## amorphous indium gallium zinc oxide with an atomic ratio of In:Ga:Zn = 10:1:1, O atom (bonded to 4 In; 3.72 Å from the defect) at an O vacancy holding one H (charge +1; as H on metal; the missing O was bonded to 4 In; nearest metals In at 2.2 Å, In at 2.2 Å, In at 2.5 Å, In at 3.1 Å and Zn at 3.4 Å)
HSE06 on r²SCAN geometries results
remark: such values missed their lab check; a learned potential made the glass
¹⁷O quadrupolar coupling constant C_Q: -1.33 MHz

## amorphous In-Ga-Zn oxide (In:Ga:Zn = 4:2:3), O atom (bonded to 2 In and 2 Zn at 2.05 to 2.10 Å), defect-free, quenched sample 3
r²SCAN with semicore states results
remark: such values missed their lab check; a learned potential made the glass
¹⁷O quadrupolar coupling constant C_Q: 2.96 MHz

## amorphous ternary oxide containing indium and gallium in a mole ratio of 1 to 1, O atom (neighbours In at 2.17 Å (which has 5 O), In at 2.18 Å (4 O), In at 2.25 Å (6 O), In at 2.51 Å (6 O); 2.57 Å from the defect) at an O vacancy holding one H (charge +1; as H on metal; the missing O was bonded to 3 In; nearest metals In at 2.0 Å, In at 2.1 Å, In at 2.5 Å, Ga at 3.2 Å and In at 3.5 Å)
DFT (r2SCAN) results
remark: such values missed their lab check; a learned potential made the glass
¹⁷O quadrupolar coupling constant C_Q: 3.02 MHz
asymmetry parameter of the nuclear quadrupole interaction: 0.70

## amorphous InGaZnO4, O atom (bonded to 1 In, 1 Ga and 1 Zn at 1.86 to 2.11 Å), defect-free, quenched sample 8
HSE06 on r²SCAN geometries results
remark: such values missed their lab check; a learned potential made the glass
¹⁷O quadrupolar coupling constant C_Q: 4.55 MHz

## amorphous ternary oxide containing indium and gallium in a mole ratio of 3 to 1, O atom (bonded to 4 In at 2.12 to 2.44 Å), melt-quench model no. 4, without defects
DFT (r2SCAN) results
remark: such values missed their lab check; a learned potential made the glass
¹⁷O quadrupolar coupling constant C_Q: -2.01 MHz
asymmetry parameter of the nuclear quadrupole interaction: 0.24

## amorphous ternary oxide containing indium and gallium in a mole ratio of 2 to 1, O atom (bonded to 3 In and 1 Ga at 1.95 to 2.39 Å), melt-quench model no. 2, without defects
LAK on r²SCAN geometries results
remark: such values missed their lab check; a learned potential made the glass
¹⁷O quadrupolar coupling constant C_Q: 2.48 MHz

## amorphous In-Ga-Zn oxide (In:Ga:Zn = 1:2:1), O atom (bonded to 3 In; 3.04 Å from the defect) at interstitial H (charge -1; as a hydroxyl; nearest metals Ga at 2.3 Å, In at 2.4 Å, Ga at 2.6 Å, Zn at 2.6 Å and In at 2.6 Å)
LAK on r²SCAN geometries results
remark: such values missed their lab check; a learned potential made the glass; metals trap two of the electrons, and in HSE06 such forms are almost never as stable as charge +1; includes a lasting rearrangement of the glass
¹⁷O quadrupolar coupling constant C_Q: 4.75 MHz

## amorphous Ga2O3, O atom (bonded to 4 Ga at 1.93 to 2.10 Å), defect-free, quenched sample 3
DFT (r2SCAN) results
remark: such values missed their lab check; a learned potential made the glass
¹⁷O quadrupolar coupling constant C_Q: 3.40 MHz
asymmetry parameter of the nuclear quadrupole interaction: 0.30

## amorphous indium gallium zinc oxide with an atomic ratio of In:Ga:Zn = 2:2:1, O atom (bonded to 2 In and 1 Ga; 3.88 Å from the defect) at interstitial H (charge +1; as a hydroxyl; nearest metals Ga at 2.3 Å, Ga at 2.5 Å, Ga at 2.6 Å, In at 2.7 Å and In at 3.5 Å)
LAK on r²SCAN geometries results
remark: such values missed their lab check; a learned potential made the glass; includes a lasting rearrangement of the glass
¹⁷O quadrupolar coupling constant C_Q: 6.16 MHz

## amorphous In-Ga-Zn oxide (In:Ga:Zn = 5:1:3), O atom (bonded to 2 In and 1 Zn at 1.94 to 2.10 Å), defect-free, quenched sample 3
LAK on r²SCAN geometries results
remark: such values missed their lab check; a learned potential made the glass
¹⁷O quadrupolar coupling constant C_Q: 4.97 MHz

## amorphous indium gallium zinc oxide with an atomic ratio of In:Ga:Zn = 5:1:6, O atom (bonded to 2 In and 1 Zn; to 2 In and 2 Zn without the defect; 1.87 Å from the defect) at interstitial H (charge -1; as a hydroxyl; nearest metals Zn at 2.3 Å, Zn at 2.4 Å, Zn at 2.8 Å, Zn at 2.8 Å and In at 2.8 Å)
DFT (r2SCAN) results
remark: such values missed their lab check; a learned potential made the glass; it may ionize in a larger cell; metals trap two of the electrons, and in HSE06 such forms are almost never as stable as charge +1; includes a lasting rearrangement of the glass; the sign means little, as η is near 1
¹⁷O quadrupolar coupling constant C_Q: -3.97 MHz
asymmetry parameter of the nuclear quadrupole interaction: 0.96

## amorphous indium gallium zinc oxide with an atomic ratio of In:Ga:Zn = 3:1:1, O atom (neighbours In at 2.18 Å (which has 5 O), In at 2.22 Å (5 O), In at 2.36 Å (6 O), In at 2.39 Å (5 O); 2.61 Å from the defect) at an O vacancy holding one H (charge +1; as H on metal; the missing O was bonded to 3 In and 1 Ga; nearest metals Ga at 2.0 Å, In at 2.3 Å, In at 2.4 Å, In at 2.5 Å and In at 2.9 Å)
HSE06 on r²SCAN geometries results
remark: such values missed their lab check; a learned potential made the glass
¹⁷O quadrupolar coupling constant C_Q: 2.07 MHz
asymmetry parameter of the nuclear quadrupole interaction: 0.20